We ran SevenNet-l3i5 (machine-learned potential) on PtNi3Pb2Si2 (space group Pm) and found that its bulk elastic modulus is 85 GPa. We ran PBE+D3(BJ) on beta-LiPb (space group Pm-3m) and found that its bulk elastic modulus is 39 GPa. When Sc₃Y₂N₅ (space group Immm) is calculated with DFT (PBEsol), the bulk elastic modulus is 192 GPa. We ran AM05 on Be2TeS (space group P-4m2) and found that its bulk elastic modulus is 77 GPa. We ran DFT (PBEsol) on BaPbZr2O6 (space group P4/mmm) and found that its bulk elastic modulus is 167 GPa. When MgAl₄ (space group R-3m) is calculated with PET-OMat-S (machine-learned potential), the bulk elastic modulus is 64 GPa. We ran DFT-LDA on WMoTe₄ (space group P-6m2) and found that its bulk elastic modulus is 46 GPa. When C15 NaPt₂ is calculated with PET-OMAD-S (machine-learned potential), the bulk elastic modulus is 138 GPa.